We ran PBEsol on polar orthorhombic Hf0.5Zr0.5O2 (space group Pca2_1) with 12.5% of the cations replaced by Sc and 12.5% by Ta (zero stress, one Hf12Zr12Sc4Ta4O64 SQS supercell, coherent switching, oxygen moving across the cation planes, Pbcm pathway) (remark: not checked against measurements) and found that its ferroelectric switching barrier is 142.0 meV per formula unit, its energy difference between the reversed and initial states at fixed dopant positions is 0.6 meV per formula unit and its switched charge density along c divided by two (Ps) is 67.5 μC/cm2.

We ran r2SCAN+rVV10 on the etch step F2(g) → F (on 1 In and 1 O) + F (on 2 In) (F2 breaking its F-F bond) on pristine bixbyite In2O3(111) (1.78 nm² supercell) and found that its vacuum-referenced highest occupied eigenvalue of the slab prior to the step is -6.52 eV, its LUMO level of the slab before the etch step (E_vac = 0) is -5.13 eV and its Δμz per cell (surface with adsorbed products − initial surface, z pointing out of the surface) is -0.17 e Å.

When the gas-phase ion-pair formation e⁻ + HfCp(NMe2)2 → Hf(NMe2)2⁺ + Cp⁻ + e⁻ is calculated with ωB97M-V//ωB97X-D3(BJ) (remark: not checked against measurements), the thermochemical threshold at 0 K is 8.26 eV.

We ran DD-RSH-CAM on a zinc interstitial defect in tetragonal lead titanium oxide (remark: a lower state may be missing; this method missed its lab check on levels) and found that its photoluminescence linewidth at 300 K for recombination of a valence-band hole with the defect in charge state +1 is 0.73 eV.

When interstitial N in wurtzite AlN in P63mc (charge -2, spin 1/2, about Cs symmetry, nucleus: N with 4 Al at 1.88 to 1.91 Å, 5.12 Å from the atom with the most spin) is calculated with r2SCAN on HSE06 geometries (remark: this charge is never the stable one), the quadrupolar coupling constant CQ for nitrogen-14 is -0.25 MHz and the spin density integrated over the atom's Voronoi cell is 0.019 electrons.

We ran rev-vdW-DF2//r2SCAN+rVV10 on the reaction HfCl4 → HfCl3* + Cl* (dissociative adsorption) on uncovered Cu2O(111) surface (surface cell area 1.24 nm²) (remark: not checked against measurements; the reference surface relaxed to a lower form) and found that its adsorption energy before reaction (negative if bound) is -2.70 eV and its energy change on going from the separated reactants to the product is -2.73 eV.

We ran CCSD(T)//ωB97X-D3(BJ) on the gas-phase dissociative electron attachment e⁻ + TeH → Te⁻ + H (remark: not checked against measurements) and found that its thermochemical threshold at 0 K is 0.83 eV.

When manganese on a lattice site in germanium (most stable configuration of each charge state) is calculated with HSE06, the ΔEf (q = -2, EF = E_VBM) at a hydrostatic volume change ΔV/V0 = -1.5% is 61 meV, the ΔEf (q = -2, EF = E_VBM) at a hydrostatic volume change ΔV/V0 = +1.5% is -63 meV, the change in defect formation energy at -2% biaxial strain in the (001) plane, most favorable orientation, charge state -2, Fermi level at the VBM is -116 meV, the change in defect formation energy at +2% biaxial strain in the (001) plane, most favorable orientation, charge state -2, Fermi level at the VBM is -483 meV, the E_form(ε = -1%) − E_form(ε = 0), uniaxial σ ∥ [110], q = -2, EF = EV, lowest-energy orientation is -113 meV and the E_form(ε = +1%) − E_form(ε = 0), uniaxial σ ∥ [110], q = -2, EF = EV, lowest-energy orientation is -117 meV.

We ran B2GP-PLYP-D3(BJ)//ωB97X-D3(BJ) on the gas-phase ion-pair formation e⁻ + 1-C6H12 → CH3CH2CH2CHCHCH2⁺ + H⁻ + e⁻ (parent molecule: 1-hexene) (remark: not checked against measurements) and found that its thermochemical threshold at 0 K is 10.16 eV.

We ran r2SCAN+rVV10 on pseudomorphic Pd on bare TiC(100) (remark: this method missed its lab check on wetting) and found that its mean adatom binding energy in the first ML, gas-phase atom reference (positive = bound) is 4.22 eV.

We ran ωB97M-V/C-PCM//B3LYP-D4 on Si–O bond scission in SiF3-OSi(OH)2F, a molecular model of SiO2, via acidic hydrolysis with H3O⁺ in water (extra explicit waters: 3, etchant: 1 M, mechanism: associative) (remark: this method missed its lab check; probably too high, as the hydronium must stay beside the bond) and found that its complexation free energy at 25 °C (reactant complex minus separated reactants) is 44.0 kJ mol⁻¹, its Gibbs free energy of the first transition state (Si-O bond formation and H transfer) relative to the separated reactants at 25 °C is 64.6 kJ mol⁻¹, its free energy of intermediate 1 (adduct) at 25 °C with respect to the separated reactants is 54.5 kJ mol⁻¹, its ΔG‡ of TS2 (2 H transfers) measured from the separated reactants at 25 °C is 76.1 kJ mol⁻¹, its ΔG(separated reactants → adduct Int2) at 25 °C is 79.1 kJ mol⁻¹ and its Gibbs energy ΔG at 25 °C of the third intermediate (an adduct) referenced to infinitely separated reactants is 84.3 kJ mol⁻¹.

When an ordered monolayer of the phosphonic acid C11H25O3P (R-PO(OH)2 → RPO3H* + ½ H2, R = undecyl) on bare Cu(111) surface (grafting density 3.64 molecules/nm², 1 per simulation cell) is calculated with rev-vdW-DF2 (remark: not checked against measurements), the ΔE_rxn per molecule (vs uncoated surface + gas, negative if favourable) is -2.14 eV, the monolayer formation energy per unit area from the uncoated surface and the gas (negative if favourable) is -7.8 eV/nm² and the bare-substrate work function is 5.07 eV.

When the reaction P (second layer) + Si (top layer) → P (top layer) + Si (second layer) (direct exchange between the top two layers; the two bonded atoms swap places directly, with no adatom or vacancy to help) on 2×1 reconstruction of the clean Si(001) surface (surface cell area 2.36 nm²) is calculated with transition-state theory on RPBE//r2SCAN+rVV10 (remark: not checked against measurements; a bare dimer is flat rather than buckled in some state; its electronic state is in doubt), the log k (base 10, s⁻¹), 400 °C is 3.7, the log k (base 10, s⁻¹), 600 °C is 5.9, the log k (base 10, s⁻¹), 800 °C is 7.3 and the log k (base 10, s⁻¹), 1000 °C is 8.3.

When a C atom (in C4H10AlO; bonded to 3 H and C; one of 2 alike) of reacted AlMe2(OiPr) (split into C4H10AlO (on Rh) and CH3 (on Rh)) on clean Rh(111) surface (coverage = 1.01/nm2) is calculated with PBEsol ΔSCF on r2SCAN+rVV10 geometries (remark: not checked against measurements; other products may be lower), the core-level C 1s binding-energy shift (relative to C bonded to 3 H and C in gaseous AlMe2(OiPr), after adding the adsorbate-free surface's work function) is -0.83 eV.

When platinum on a lattice site in elemental silicon (charge -1, spin 1/2, about C1 symmetry, nucleus: Si with 4 Si at 2.34 to 2.36 Å, 3.86 Å from the atom with the most spin) is calculated with r2SCAN on HSE06 geometries (remark: not the lowest state that a search found; the ground state is unsure; the isotropic part lacks core polarization), the isotropic HFCC of ²⁹Si is -35.3 MHz and the silicon-29 dipolar hyperfine coupling constant (A∥ − A_iso)/2 is -3.66 MHz.

We ran rev-vdW-DF2//r2SCAN+rVV10 on the reaction OH* + N2H4 → NHNH2* + H2O (surface group's replacement) on InGaZnO4 (amorphous, OH coverage 6.9 nm⁻²) (1.16 nm² surface cell) (remark: not checked against measurements; one patch of a glass that a learned potential made) and found that its reactant adsorption energy (negative if bound) is -1.22 eV, its final-state energy with the by-product desorbed, referenced to the isolated reactants is -0.20 eV, its relative energy of the adsorbed product state before desorption (separated reactants = 0) is -1.05 eV and its desorption energy of the gas-phase product is 0.85 eV.